Q: What does r2SCAN with HSE06 band edges give for Eu on Sr's site in Sr2ZnN2 [I4/mmm] (in the growth that favours it most) (remark: further charges may be stable)?
A: The formation energy at the VBM for charge state +2 is -0.56 eV, the formation energy at the VBM for charge state +1 is -0.80 eV and the formation energy at the VBM for charge state 0 is 0.22 eV.

Q: What does r2SCAN with HSE06 band edges give for the point defect Ti_Nb in monoclinic wolframite scandium orthoniobate (at the defect's most favorable μ limit) (remark: further charges may be stable)?
A: The formation energy at the VBM for charge state +3 is -1.03 eV, the formation energy at the VBM for charge state +2 is -0.17 eV, the formation energy at the VBM for charge state +1 is 0.62 eV, the formation energy at the VBM for charge state 0 is 1.86 eV and the formation energy at the VBM for charge state -1 is 2.87 eV.

Task: estimate the r2SCAN with HSE06 band edges result for the point defect Mg_Sc in scandium tellurate [#136] (at the defect's most favorable μ limit) (remark: further charges may be stable).
Answer: formation energy at the VBM for charge state +1 2.57 eV

Task: estimate the r2SCAN with HSE06 band edges result for the point defect La_Ba in BaSrMgSi₂O₇ [#4] (at the defect's most favorable μ limit) (remark: further charges may be stable).
Answer: formation energy at the VBM for charge state +1 -3.98 eV

Task: estimate the r2SCAN with HSE06 band edges result for the point defect Oᵢ in In₆MoO₁₂ [#148] (at the defect's most favorable μ limit).
Answer: formation energy at the VBM for charge state +1 0.94 eV

Task: estimate the r2SCAN with HSE06 band edges result for the point defect Sn_Zn in chalcopyrite zinc tin nitride (chemical potentials set by the host's decomposition products) (remark: further charges may be stable).
Answer: formation energy at the VBM for charge state 0 0.45 eV

Task: estimate the r2SCAN with HSE06 band edges result for As on O's site in B-Ta2O5 [C2/c] (site 8f at 0.11 0.45 0.97, in the growth that favours it most) (remark: further charges may be stable).
Answer: formation energy at the VBM for charge state +1 0.90 eV

Q: What does r2SCAN with HSE06 band edges give for the point defect Oᵢ in barium tetragermanate-type BaSi₄O₉ [#150] (at the defect's most favorable μ limit)?
A: The formation energy at the VBM for charge state +2 is 0.90 eV.

Q: What does r2SCAN with HSE06 band edges give for the point defect S_O in distorted-rutile niobium(IV) oxide [#88] (16f site at (0.12, 0.01, 0.26), most favorable growth conditions for the defect) (remark: further charges may be stable)?
A: The formation energy at the VBM for charge state 0 is 2.30 eV.

Q: What does r2SCAN with HSE06 band edges give for Cl on O's site in BaCa(CO3)2 [P321] (site 6g at 0.18 0.65 0.18, in the growth that favours it most)?
A: The formation energy at the VBM for charge state +1 is -0.12 eV.

Q: What does r2SCAN with HSE06 band edges give for the point defect O_F in rhombohedral dysprosium oxide fluoride (at the defect's most favorable μ limit)?
A: The formation energy at the VBM for charge state 0 is 1.54 eV.

Task: estimate the r2SCAN with HSE06 band edges result for the point defect O_F in BaZnAsF [#129] (at the defect's most favorable μ limit).
Answer: formation energy at the VBM for charge state 0 0.67 eV and formation energy at the VBM for charge state -1 0.70 eV

Task: estimate the r2SCAN with HSE06 band edges result for Al on Ge's site in BaAl2Ge2O8 [C2/c] (site 8f at 0.14 0.07 0.89, in the growth that favours it most) (remark: further charges may be stable).
Answer: formation energy at the VBM for charge state 0 2.26 eV and formation energy at the VBM for charge state -1 3.92 eV

Q: What does r2SCAN with HSE06 band edges give for the point defect Ti_Al in Ca₄Al₂Si₂O₁₁ [#5] (at the defect's most favorable μ limit)?
A: The formation energy at the VBM for charge state 0 is 0.75 eV.

Q: What does r2SCAN with HSE06 band edges give for the point defect Sc_Al in ScAl₃N₄ [#8] (Wyckoff position 2a at (0.75, 0, 0.42), chemical potentials most favourable to the defect)?
A: The formation energy at the VBM for charge state 0 is 0.58 eV.

Q: What does r2SCAN+rVV10 with HSE06 band edges give for the point defect F_Bi in BaMgBiF [#129] (at the defect's most favorable μ limit) (remark: further charges may be stable)?
A: The formation energy at the VBM for charge state +2 is 0.55 eV, the formation energy at the VBM for charge state +1 is 0.94 eV and the formation energy at the VBM for charge state 0 is 1.71 eV.

Task: estimate the r2SCAN with HSE06 band edges result for the point defect Fe_Ta in barium metatantalate [#162] (at the defect's most favorable μ limit).
Answer: formation energy at the VBM for charge state +1 0.68 eV

Task: estimate the r2SCAN with HSE06 band edges result for the point defect Al_Hf in Hf₃SnO₈ [#3] (growth environment most conducive to this defect, lattice site 1c (0.5, 0.5, 0)).
Answer: formation energy at the VBM for charge state 0 2.03 eV and formation energy at the VBM for charge state -1 3.52 eV

Task: estimate the r2SCAN with HSE06 band edges result for the point defect Mo_V in gallium orthovanadate [#12] (at the defect's most favorable μ limit) (remark: further charges may be stable).
Answer: formation energy at the VBM for charge state +1 -2.54 eV and formation energy at the VBM for charge state 0 0.47 eV

Q: What does r2SCAN+rVV10 with HSE06 band edges give for the point defect Fᵢ in BaTe₂F₁₀ [#15] (at the defect's most favorable μ limit)?
A: The formation energy at the VBM for charge state +1 is -0.55 eV.

Q: What does r2SCAN with HSE06 band edges give for the point defect V_O in ekanite (Ca₂ThSi₈O₂₀) (lattice site 16k, frac. coords. 0.05 0.25 0.37, growth environment most conducive to this defect) (remark: further charges may be stable)?
A: The formation energy at the VBM for charge state +2 is -4.99 eV.

Task: estimate the r2SCAN with HSE06 band edges result for the point defect Al_Ge in dibarium germanate [#14] (at the defect's most favorable μ limit) (remark: further charges may be stable).
Answer: formation energy at the VBM for charge state 0 1.09 eV and formation energy at the VBM for charge state -1 2.49 eV

Task: estimate the r2SCAN with HSE06 band edges result for the point defect Oᵢ in La₂W₂O₉ [#2] (at the defect's most favorable μ limit).
Answer: formation energy at the VBM for charge state +4 -2.16 eV

Q: What does r2SCAN+rVV10 with HSE06 band edges give for the point defect Tiᵢ in cubic cadmium(II) telluride (at the defect's most favorable μ limit) (remark: further charges may be stable)?
A: The formation energy at the VBM for charge state +4 is -0.09 eV, the formation energy at the VBM for charge state +3 is -0.36 eV and the formation energy at the VBM for charge state +2 is -0.01 eV.